r²SCAN gives Ni2Ga [P-3m1] a formation energy from the elements of -0.3 eV/atom.

r²SCAN gives Ca2Pt7Al12 [P-6] a formation energy from the elements of -1.0 eV/atom.